Computed values

compound	symmetry	method	result
CrMnPt2	Pmmm	r2SCAN meta-GGA	EFG asymmetry parameter η at the Mn site 0.08
ZrAgAu	Imm2	r2SCAN meta-GGA	EFG asymmetry parameter η at the Ag site 0.58
TaRuIrPt	Pmmm	r2SCAN meta-GGA	EFG asymmetry parameter η at the Ta site 0.74; principal EFG component Vzz at the Ru site -2.37 ×10²¹ V/m²
Y2PtSi2	P4/mbm	r2SCAN meta-GGA	EFG asymmetry parameter η at the Y site 0.54; principal EFG component Vzz at the Pt site -17.0 ×10²¹ V/m²; EFG asymmetry parameter η at the Pt site 0.00; EFG asymmetry parameter η at the Si site 0.37
BaAuInGe2	I4mm	r2SCAN meta-GGA	EFG asymmetry parameter η at the Ge site 0.10
PdPt2B	Imma	r2SCAN meta-GGA	EFG asymmetry parameter η at the B site 0.36
Y3Mg3RhAu2	P-62m	r2SCAN meta-GGA	EFG asymmetry parameter η at the Y site 0.23
CrNi3Pt	C2/m	r2SCAN meta-GGA	EFG asymmetry parameter η at the Cr site 0.18; principal EFG component Vzz at the Pt site -5.70 ×10²¹ V/m²; EFG asymmetry parameter η at the Pt site 0.95
Ag2AuSn2	P-1	r2SCAN meta-GGA	EFG asymmetry parameter η at the Ag site 0.13; principal EFG component Vzz at the Au site 12.4 ×10²¹ V/m²; EFG asymmetry parameter η at the Au site 0.73; unsigned quadrupole coupling constant (QCC) of Au 164 MHz; highest nuclear quadrupole resonance frequency of gold 89.0 MHz
LaIrIn2	Cmcm	r2SCAN meta-GGA	EFG asymmetry parameter η at the La site 0.46; principal EFG component Vzz at the Ir site 30.0 ×10²¹ V/m²; EFG asymmetry parameter η at the Ir site 0.25
La3Pt2AuIn3	P-62m	r2SCAN meta-GGA	EFG asymmetry parameter η at the La site 0.16; principal EFG component Vzz at the Pt site 44.4 ×10²¹ V/m²; EFG asymmetry parameter η at the Pt site 0.00
Sr2Rh2Ir	Immm	r2SCAN meta-GGA	EFG asymmetry parameter η at the Rh site 0.32
Au4Bi	Imma	r2SCAN meta-GGA	EFG asymmetry parameter η at the Bi site 0.11
RbPbCo2Cl8	R-3	r2SCAN+U+rVV10	EFG asymmetry parameter η at the Rb site 0.00; unsigned quadrupole coupling constant (QCC) of Rb 0.213 MHz; highest nuclear quadrupole resonance frequency of rubidium 0.106 MHz; EFG asymmetry parameter η at the Pb site 0.00
SrPtZn2Ge	Imm2	r2SCAN meta-GGA	EFG asymmetry parameter η at the Ge site 0.10
AgRhIrO6	P-31c	r2SCAN meta-GGA	EFG asymmetry parameter η at the Ag site 0.20; principal EFG component Vzz at the Ir site 4.40 ×10²¹ V/m²; EFG asymmetry parameter η at the Ir site 0.29
Ba2RhPt3In4	P-4m2	r2SCAN meta-GGA	EFG asymmetry parameter η at the Ba site 0.02; principal EFG component Vzz at the Rh site 2.38 ×10²¹ V/m²
MgVPt2	P4/mmm	r2SCAN meta-GGA	EFG asymmetry parameter η at the V site 0.10
MnAu3Zn4	C2/m	r2SCAN meta-GGA	EFG asymmetry parameter η at the Mn site 0.08
Y6RuSb2	P-62m	r2SCAN+rVV10	EFG asymmetry parameter η at the Ru site 0.06; principal EFG component Vzz at the Sb site -2.56 ×10²¹ V/m²; EFG asymmetry parameter η at the Sb site 0.24
NaLiHg2Cl6	R-3	r2SCAN+rVV10	EFG asymmetry parameter η at the Hg site 0.00; unsigned quadrupole coupling constant (QCC) of Hg 485 MHz; highest nuclear quadrupole resonance frequency of mercury 243 MHz
HfPd5Al4	P4/mmm	r2SCAN meta-GGA	EFG asymmetry parameter η at the Hf site 0.00
Ta5Nb2Pt	C2/m	r2SCAN meta-GGA	EFG asymmetry parameter η at the Nb site 0.10; principal EFG component Vzz at the Pt site 8.71 ×10²¹ V/m²; EFG asymmetry parameter η at the Pt site 0.16
AgCoIrO6	P-31c	r2SCAN+U	EFG asymmetry parameter η at the Ag site 0.22; principal EFG component Vzz at the Co site 0.71 ×10²¹ V/m²; EFG asymmetry parameter η at the Co site 0.60
CsAgHgCl4	P2_1/m	r2SCAN+rVV10	EFG asymmetry parameter η at the Ag site 0.23
BaCa3Pd	Pm-3m	r2SCAN meta-GGA	EFG asymmetry parameter η at the Ca site 0.00
Ce2VCdAs2O2	P-4m2	r2SCAN meta-GGA	EFG asymmetry parameter η at the V site 0.21; EFG asymmetry parameter η at the Cd site 0.01
RhAu5Zn6	Immm	r2SCAN meta-GGA	EFG asymmetry parameter η at the Rh site 0.44
TaAg2Au8	Immm	r2SCAN meta-GGA	EFG asymmetry parameter η at the Ag site 0.06
La2CoCuAu	Cmcm	r2SCAN meta-GGA	EFG asymmetry parameter η at the La site 0.37; EFG asymmetry parameter η at the Co site 0.22
TiNbPt2	Cmmm	r2SCAN meta-GGA	EFG asymmetry parameter η at the Nb site 0.82
Sr2CoTaO6	C2/m	r2SCAN+U	EFG asymmetry parameter η at the Ta site 0.99; unsigned quadrupole coupling constant (QCC) of Ta 1.17 MHz; highest nuclear quadrupole resonance frequency of tantalum 0.224 MHz